Computed values

According to r²SCAN, the (013) surface of RhIrSb (Pnma) has a work function φ of 4.8 eV.

According to GGA-PBEsol, the (101) face of B3TaTi (#63) has a work function φ of 4.3 eV.

According to r2SCAN+rVV10, the (0001) face of CaGa2Li2Rh2 (#166) has a work function φ of 2.8 eV.

According to r2SCAN+rVV10, the (110) face of antiperovskite AlCLa3 has a work function φ of 2.2 eV.

At the r²SCAN level, the (131) face of scandium digermanide (#63) shows a work function φ of 4.0 eV.

At the GGA-PBEsol level, the (10-14) face of La2NS (#166) shows a work function φ of 2.1 eV.

According to r2SCAN+rVV10, the (310) face of Fe3Pt (#223) has a work function φ of 4.4 eV.

According to r²SCAN, the (100) face of GaMn2Ni3 (#12) has a work function φ of 4.7 eV.